Computed values

MgLaPd2 in R-3m, (11-20) surface, 9.0 Å film
functional: TM
vacuum work function: 3.6 eV

La-Ir-Au-Ga compound LaIrAuGa2 in P4/nmm, No. 129, (100) facet, 8.6 Å thick layer
functional: r2SCAN meta-GGA
vacuum work function: 3.7 eV

NiCu4Al2 in Cm, (010) surface, 3.6 Å film
functional: DFT-LDA
vacuum work function: 4.7 eV

RhAl3 in P63/mmc, (11-20) surface, 8.5 Å film
functional: r²SCAN+D3(BJ)
vacuum work function: 4.6 eV

Sc5IrZn4 in P4/mmm, (101) surface, 12.8 Å film
functional: BLYP
vacuum work function: 2.2 eV

Nb2V2CN3(11-20) surface in P3m1, No. 156, 5.8 Å thick layer
functional: r²SCAN+D3(BJ)
vacuum work function: 3.8 eV

Mn-Ni compound MnNi2 in I4_1/amd, No. 141, (001) facet, 10.8 Å thick layer
functional: DFT (PBEsol)
vacuum work function: 4.7 eV

Zr-Pd-In compound ZrPd2In, thin (110)-oriented layer, approx. thickness 9 Å, Cd instead of the outermost In
functional: r2SCAN meta-GGA
vacuum work function: 4.0 eV

Sc6MnAs2 (scandium manganese arsenide), thin (10-10)-oriented layer, approximately 12 Å thick, indexed in the ordered unit cell, with La on the outermost Sc sites
functional: DFT (PBEsol)
vacuum work function: 2.6 eV

La2Cu3Si (lanthanum copper silicide) in P6_3/mmc, No. 194, (10-10) facet, 14.3 Å thick layer
functional: vdW-DF3-opt1
vacuum work function: 2.8 eV

Ru-Ir compound RuIr3 in Pm-3m, No. 221, (111) facet, 6.6 Å thick layer
functional: DFT (PBEsol)
vacuum work function: 5.3 eV

WMoCrC3 (tungsten molybdenum chromium carbide) in P3m1, No. 156, (11-20) facet, 4.3 Å thick layer
functional: HSE06 hybrid DFT
vacuum work function: 4.5 eV